Calculated properties

We ran DFT-PBEsol on WCoGe (P63mc) (on the lattice of NbCoGe) and found that its resistivity times mean free path, ρλ (along c) is 8.227 10⁻¹⁶ Ω m².

We ran DFT-PBEsol on Mo₂Si (P4/nmm, No. 129) and found that its resistivity times mean free path, ρλ (along c) is 23.34 10⁻¹⁶ Ω m².

When CaAg₃Ge (P4mm, No. 99) (using the CaPd₃Ge cell parameters) is calculated with DFT-r2SCAN, the resistivity times mean free path, ρλ (along c) is 11.80 10⁻¹⁶ Ω m².

We ran r2SCAN+rVV10 on IrNiSi (P4₂/mmc, No. 131) and found that its resistivity times mean free path, ρλ (along c) is 12.49 10⁻¹⁶ Ω m².

When BaPtZn₂Si (I4mm, No. 107) (using the BaPtZn₂Ge cell parameters) is calculated with DFT-r2SCAN, the resistivity times mean free path, ρλ (along c) is 16.70 10⁻¹⁶ Ω m².

When Ti3C2 (P-3m1) (on the lattice of Zr3C2) is calculated with DFT-PBEsol (remark: doubtful: a control may not isolate what it is meant to, or may not be quite as described), the resistivity times mean free path, ρλ (along c) is 38.20 10⁻¹⁶ Ω m².

We ran SG4 on PtAl3 (P-3m1) and found that its resistivity times mean free path, ρλ (along c) is 9.745 10⁻¹⁶ Ω m².

We ran DFT-PBEsol on AgSn₂ (I4/mcm, No. 140) (using the AgIn₂ cell parameters) and found that its resistivity times mean free path, ρλ (along c) is 9.863 10⁻¹⁶ Ω m².

We ran DFT-r2SCAN on SrPdSi (P63/mmc) (remark: doubtful) and found that its resistivity times mean free path, ρλ (along c) is 53.44 10⁻¹⁶ Ω m².

When BaZnGa₂Mg (I4̄m2, No. 119) (using the BaZnGa₂Al cell parameters) is calculated with DFT-r2SCAN, the resistivity times mean free path, ρλ (along c) is 14.16 10⁻¹⁶ Ω m².

When Au₅Al (P6̄2m, No. 189) is calculated with DFT-PBEsol, the resistivity times mean free path, ρλ (along c) is 8.072 10⁻¹⁶ Ω m².

We ran DFT-r2SCAN on TaTiMo₄ (P3̄m1, No. 164) and found that its resistivity times mean free path, ρλ (along c) is 7.356 10⁻¹⁶ Ω m².